Calculated properties

Q: What does PBEsol give for the YRhZn (10-10) surface (P-62m) (18.3 Å thick film)?
A: The density of states within about 0.2 eV of the Fermi level is 0.494 states/eV per atom.

Task: estimate the HSE06 result for Sr2AuGa4Ge3 (P-4m2).
Answer: density of states within about 0.4 eV of the Fermi level 0.267 states/eV per atom

Task: estimate the r2SCAN+rVV10 result for gallium at the tantalum position (site 2 of 2) in 4H(b)-TaSe2 (1 of 12 replaced).
Answer: substitution energy 3.18 eV

Q: What does PBEsol give for ruthenium at the iridium position (8-fold site) in Ti2FeIr2PdAl2 (P-4m2) (1 of 8 replaced)?
A: The density of states within about 0.4 eV of the Fermi level is 0.506 states/eV per atom, the spin polarisation near the Fermi level is 20.07 %, the net spin moment of the cell is 1.537 μB and the largest spin moment on one atom is 0.530 μB.

Q: What does SOGGA give for the ScCu3Ga2 (10-10) surface (P63/mmc) (3.6 Å thick film) (remark: doubtful: it includes the strain energy of another functional's geometry)?
A: The surface energy is 1.68 J/m².

Task: estimate the r²SCAN result for ruthenium at the niobium position in tetragonal perovskite KNbO3 (1 of 8 replaced) (remark: doubtful: differences from other cells or methods may come from unequal k-meshes, smearings or other settings).
Answer: largest spin moment on one atom 1.543 μB

Task: estimate the r2SCAN+D3(BJ) result for the CaAg2ZnF8 (010) surface (C2/m) (6.9 Å thick film).
Answer: electron affinity 7.88 eV

Task: estimate the PBEsol result for Co4CN (Fdd2).
Answer: volume 8.8 Å³ per atom

Q: What does PBEsol give for silver at the molybdenum position (11-fold site) in MoAl4 (Cm) (1 of 6 replaced)?
A: The density of states within about 0.4 eV of the Fermi level is 0.264 states/eV per atom.

Task: estimate the r2SCAN+D3(BJ)-ATM+SOC result for hafnium at the niobium position (site 5 of 5) in Nb2AsP (C2) (1 of 16 replaced) (remark: doubtful: it includes the strain energy of another functional's geometry).
Answer: substitution energy -0.17 eV

Q: What does SG4 give for the (010) surface of MgY3Ir3Zn2 (Amm2) (6.1 Å film)?
A: The work function is 2.97 eV.

Q: What does HSE06 give for a neutral Ni vacancy in CaNi2Ga2 (I4/mmm) (25-atom cell, from the pure elements) (remark: doubtful: it includes the strain energy of another functional's geometry)?
A: The defect formation energy is 0.76 eV.